First-principles data

With PBEsol, we obtain for the Al₃Co₄Ta (100) surface [#139] (slab thickness = 8.2 Å) a specific surface energy of 2.3 J m⁻².

With LDA, we obtain for Cu₂Y₂Mg [#127] a calculated Eg of 0.0 eV.

With HSE06, we obtain for wurtzite-stannite copper zinc germanium sulfide an E_form of -0.6 eV per atom.

Calculations on neutral O in an interstitial position (Oᵢ) in Hf₃ScN₂ [#164] (vs. pure elements, 36 atoms/cell) with r2SCAN (remark: doubtful) yield a formation energy E_f of -5.3 eV.